Simulation summary

[r2SCAN] Ba7Bi3O2 in I4/mmm, neutral N interstitial, 24-atom cell, from the pure elements: defect formation energy = -0.08 eV
[MACE-MPA-0 (machine-learned potential)] PtRuO4 in P2_1/c, neutral interstitial B atom (B_i), 24-atom cell, chemical potentials of the pure elements: defect formation energy = -1.84 eV
[HSE06] Al3Au7La2 in P2/m, Si incorporated on the Al sublattice (Si_Al) (next to 2 Al and 6 Au), 1 out of 6: substitution energy = 0.72 eV
[r2SCAN+D3(BJ)] GaGeSe in R-3m, neutral Ga vacancy, 24-atom cell: mean outward shift of the defect site's first shell of neighbours = -0.244 Å, largest shift of a host atom = 1.240 Å
[r2SCAN+SOC] ZrY5N6 (010) surface in C2/m, 10.2 Å thick film: work function = 2.75 eV
[PET-OMat-S (machine-learned potential)] TiPd5Si in P4/mmm, neutral Ti-on-Si antisite, 28-atom cell, from the pure elements: defect formation energy = 1.66 eV
[PBEsol] In7P6As in P1, Sn incorporated on the P sublattice (Sn_P) (site 1 of 3), 1 out of 18: calculated gap between filled and empty levels = 0.000 eV
[r2SCAN] Zn3Zr2 in P4/mbm: energy of formation = -0.33 eV/atom
[HSE06] HfPdSi in P21/m, neutral Pd vacancy (next to 5 Hf, 3 Pd and 4 Si), 36-atom cell, from the pure elements (remark: doubtful: it includes the strain energy of another functional's geometry): defect formation energy = 2.95 eV
[PBEsol] Mg4AgIn5, (110) film, about 9 Å thick, with Cd for the outermost In (remark: doubtful): density of states within about 0.2 eV of the Fermi level = 0.435 states/eV per atom
[LDA] RbK2I3 in Immm, (100) surface, 10.0 Å film: electron affinity = 2.30 eV
[PBEsol] Zn7Mg2Sr3 (100) surface in C2/m, 14.0 Å thick film: density of states within about 0.2 eV of the Fermi level = 0.595 states/eV per atom
[HSEsol] Sc2GeSe in R-3m, neutral vacancy on the Ge sublattice (V_Ge), cell size N_atoms = 28: density of states within about 0.4 eV of the Fermi level = 0.211 states/eV per atom
[BLYP] HfSn2F8, Ga incorporated on the Sn sublattice (Ga_Sn) in a sheet, 1 out of 8 (remark: doubtful: it includes the strain energy of another functional's geometry): substitution energy = 1.30 eV
[PBEsol] Zn4Sc3Si2 (10-10) surface in P-62m, 22.2 Å thick film: surface energy = 1.71 J/m2
[PBEsol] Sc2C in P-3m1, Ir substituting for Sc, 1 in 18: substitution energy = 0.47 eV
[r2SCAN] SnZrS2Se2 in P3m1, As incorporated on the S sublattice (As_S) (next to 3 Zr), 1 out of 8: calculated widest gap near the Fermi level = 0.289 eV, calculated gap between filled and empty levels = 0.000 eV
[PBEsol] ordered Cs0.5Rb0.5YSe2 in P-6m2: hole mass (harmonic mean over directions) = 0.584 m_e, shear modulus (Hill average) = 23.27 GPa, Young's modulus (Hill average) = 58.15 GPa, elastic constant C11 = 68.40 GPa, elastic constant C12 = 23.95 GPa
[PET-MAD-S 1.6 (machine-learned potential)] SnCuAu2 in R3m: bulk modulus = 88 GPa
[HSE06] Ga6PSb5 in Pm, neutral vacancy on the Ga sublattice (V_Ga) (site 2 of 6), cell size N_atoms = 24: density of states within about 0.4 eV of the Fermi level = 0.270 states/eV per atom
[LDA] NiIr3Ca2Ge4 in C222, In incorporated on the Ge sublattice (In_Ge) (site 1 of 3), 1 out of 12: density of states within about 0.4 eV of the Fermi level = 0.555 states/eV per atom
[HSE06] Ni8P (101) surface in I4/mmm, 9.4 Å thick film (remark: doubtful): work function = 4.18 eV
[r2SCAN] CdHg4Te5 in I-4, Sb substituting for Te (next to 4 Hg), 1 in 15: substitution energy = 0.99 eV
[r2SCAN+rVV10] VMoW2Te8 in Pmm2, Ga incorporated on the W sublattice (Ga_W) (site 1 of 2), 1 out of 4: lattice constant a = 3.568 Å, lattice constant b = 14.32 Å, lattice constant c = 6.224 Å, mean distance from the doped site to its 6 nearest neighbours = 2.738 Å, change in volume per atom = 2.854 %
[PBEsol] PdBaO3 in P6_3mc: mean electron mass = 1.50 m_e
[r2SCAN+D3(BJ)-ATM] Ti5NbC2N4 in P3m1, neutral Nb-on-Ti antisite (site 4 of 5), 48-atom cell, from the pure elements: defect formation energy = 1.49 eV
[PET-MAD-S 1.6 (machine-learned potential)] ordered Ag2Al0.75Ga0.25 in Cm: transverse speed of sound in a polycrystal = 1.474 km/s, elastic Debye temperature = 194.4 K
[CAM-B3LYP+SOC] AlGa5InSb7 in P1, intermediate pair: calculated widest gap near the Fermi level = 2.751 eV, calculated gap between filled and empty levels = 2.751 eV
[SCAN0] Bi2SiO5 in Cmc21, Sb substituting for Bi, 1 in 8: calculated widest gap near the Fermi level = 4.706 eV, calculated gap between filled and empty levels = 4.706 eV
[r2SCAN] α-PbO2-type titanium dioxide, As incorporated on the Ti sublattice (As_Ti), 1 out of 8: lattice constant a = 4.518 Å, lattice constant b = 5.483 Å, lattice constant c = 4.899 Å, mean distance from the doped site to its 6 nearest neighbours = 1.890 Å, change in volume per atom = -1.045 %
[MS1] GaAlSb2 in Pmn21, (100) surface, 4.3 Å film (remark: doubtful: it includes the strain energy of another functional's geometry): surface energy = 0.48 J/m2
[PBEsol] Pt3RhCa2 in R-3m, neutral vacancy on the Pt sublattice (V_Pt), cell size N_atoms = 24: density of states within about 0.4 eV of the Fermi level = 0.529 states/eV per atom